Simulation summary

| formula | symmetry | system | method | remark | result |
|---|---|---|---|---|---|
| β-Ga$_2$O$_3$ | - | V$_\text{Ga}$, q = +2, S = 3/2, 4-fold coordinated Ga site with a mean O–Ga distance of 1.84 Å, approximate C1 symmetry | PBEsol on HSE06 geometries | a lower, rearranged state exists; the state is in doubt; the ground state is unsure | total net spin on gallium atoms -0.03 electrons; total net spin on oxygen atoms 3.03 electrons |
| InGaZnO4 | P2/m | interstitial N, Ga and Zn ordered in rows, charge +1, spin 1, about Cs symmetry | r²SCAN on HSE06 geometries | this charge is never the stable one | total net spin on gallium atoms 0.01 electrons; total net spin on indium atoms 0.07 electrons; total net spin on nitrogen atoms 1.17 electrons; total net spin on oxygen atoms 0.75 electrons; total net spin on zinc atoms 0.00 electrons |
| wurtzite GaN | P6$_3$mc, no. 186 | V$_\text{Ga}$–Ge$_\text{Ga}$ pair, q = 0, S = 1, approximate C1 symmetry | DD-PBE0 on HSE06 geometries | - | total net spin on gallium atoms -0.02 electrons; total net spin on germanium atoms 0.00 electrons; total net spin on nitrogen atoms 2.02 electrons |